compound; system; method; remark; result
oxygen vacancy with 2 incorporated fluorine atoms near the interface of amorphous Al2O3 on amorphous InGaZnO4; distance from interface 2 into the amorphous InGaZnO4: 0.7 Å; HISS; "one site in one model; a metastable level in HSE06; the same calculation in HSE06 missed its lab check"; "transition level above valence band of amorphous InGaZnO4 (+2/+1) 2.05 eV; transition level above valence band of amorphous InGaZnO4 (+1/0) 1.76 eV"
an O vacancy near the interface of amorphous SiO2 on amorphous InGaZnO4; 4.3 Å into the amorphous InGaZnO4 from interface 2, at a site bonded to 4 Zn; HISS; "one site in one model; one charge is only metastable; the glass itself may hold the carrier; a nearby site is lower; a lower state of another sort isn't counted; not converged with the cell's size; a lower structure may be missing; the same calculation in HSE06 missed its lab check"; transition level above valence band of amorphous InGaZnO4 (+2/+1) 3.70 eV
oxygen vacancy near the a-HfO2/a-InGaZnO4 interface; site with 2 Hf, 1 In and 1 Zn neighbors in amorphous HfO2, 0.0 Å away from interface 1; HISS; "one site in one model; a metastable level in HSE06; includes a wider rearrangement of the stack; not converged with the cell's size; the same calculation in HSE06 missed its lab check"; transition level above valence band of amorphous InGaZnO4 (+1/0) 3.29 eV